- HfO₂, tetragonal, S.G. P42/nmc, 12.5% of cation sites occupied by Si, no applied stress, one SQS realization with cell contents Hf₂₈Si₄O₆₄: r²SCAN+rVV10 (remark: not checked against measurements; the tetragonal cell is distorted, and is tetragonal only on average; the cell is held, and may deform if free) ε∞ (mean) 4.53